DFT results

crystal	symmetry	case	functional	remark	result
HgRbCsTe	F-43m, no. 216	point defect Sb_{Te}, 1-in-8 replacement	AM05	doubtful: differences from other cells or methods may come from unequal k-meshes, smearings or other settings	largest local spin magnetic moment μ_spin 0.276 μ_B
beta-yttrium disilicate	C2/m, no. 12	point defect Mo_{Si}, 1-in-6 replacement	B1WC	doubtful	theoretical largest energy gap near the Fermi level 2.978 eV
TaMo4S10	Cm	-	HSE06+D3(BJ)	-	density of electronic states g(E) within roughly 0.4 eV on either side of the Fermi level 0.160 states/eV per atom
SnBa3O	Imma, no. 74	point defect P_{O}, 25% P-doped	DFT-PBEsol	-	⟨dNN⟩ (dopant site, 6-fold coordination) 2.988 Å; ΔV/V (per-atom volumes) 7.668 %
Pb7S2Se2Te3	P-1, no. 2	point defect Pb_{Se}^0, supercell size: 28 atoms, reference: pure elements	LAK	doubtful: it includes the strain energy of another functional's geometry	energy of formation 3.37 eV
ScTe2	Immm, no. 71	(100) facet, slab thickness = 11.7 Å	DFT-PBEsol	doubtful	density of electronic states g(E) within roughly 0.2 eV on either side of the Fermi level 0.433 states/eV per atom
TiAg4Te4	I-42m, no. 121	point defect Sb_{Ti}, 1-in-4 replacement	DFT-PBEsol	-	substitutional energy 2.96 eV
La2AsSe	P4/mmm, no. 123	(110) facet, slab thickness = 12.1 Å	HISS	doubtful	density of electronic states g(E) within roughly 0.2 eV on either side of the Fermi level 0.248 states/eV per atom
AgRh2Se4	I41/amd, no. 141	point defect Te_{Se}, 1-in-16 replacement	DFT-r2SCAN	-	density of electronic states g(E) within roughly 0.4 eV on either side of the Fermi level 0.485 states/eV per atom
InCuLu	P-62m, no. 189	(10-10) facet, slab thickness = 18.9 Å	BEEF-vdW	-	work function φ 3.70 eV
HgZnSe2	I-42d	Bi substituting for Hg, 1 in 10	DFT-HSE06	-	substitutional energy 1.69 eV
Ir6SrSiAs3	P-6m2, no. 187	point defect V_{As}^0, supercell size: 33 atoms, reference: pure elements	DFT-HSE06	doubtful: it includes the strain energy of another functional's geometry	energy of formation 2.80 eV